Computed values

CsSmCdSe3 [Cmcm] by r2SCAN+rVV10 -> second-order elastic constant C11 62.8 GPa, second-order elastic constant C12 15.4 GPa, second-order elastic constant C13 13.4 GPa, second-order elastic constant C22 33.2 GPa, second-order elastic constant C23 10.2 GPa, second-order elastic constant C33 78.0 GPa
BaAg2In2 [I4/mmm] by r²SCAN -> atomic volume 27 A^3/atom
Rb2AcNpSe4 [P2/m] by HSE06 -> calculated E_g^dir 2.00 eV
CaPt3Ge [P4mm] by r²SCAN -> per-atom electron population of the occupied Pt(5d) states 9.1, Pt 5d-band center vs. E_F (occupied states) -3.29 eV, per-atom electron population of the occupied Ge(4s) states 1.5, Ge 4s-band center vs. E_F (occupied states) -9.65 eV, per-atom electron population of the occupied Ge(4p) states 2.9, Ge 4p-band center vs. E_F (occupied states) -4.27 eV